DFT results

| crystal | symmetry | functional | result |
|---|---|---|---|
| TcRbO3 | P-1 | r2SCAN | electron effective mass along a direction 8° from [100] 7.1 m_0; electron effective mass m_e* (6° off the b-axis) 9.4 m_0; out-of-plane (⊥ ab) electron effective mass m* 49 m_0 |
| Ga2Au2AgCa | P-3m1 | r2SCAN | Ag 4d electron count per atom (filled states) 9.8; occupied Ag 4d band center relative to the Fermi level -5.05 eV; Au 5d electron count per atom (filled states) 9.6; occupied Au 5d band center relative to the Fermi level -5.13 eV; Ga 4s electron count per atom (filled states) 1.5; occupied Ga 4s band center relative to the Fermi level -6.44 eV |
| YLa3S6 | R-3 | r2SCAN+rVV10 | nearest-neighbour bond length d(Y–S) 2.70 angstrom; nearest-neighbour bond length d(La–S) 2.85 angstrom |
| InPt2Y6 | Immm | r2SCAN | color coordinate L* 77; CIELAB a* 0.00; b* 6; C*_ab 6 |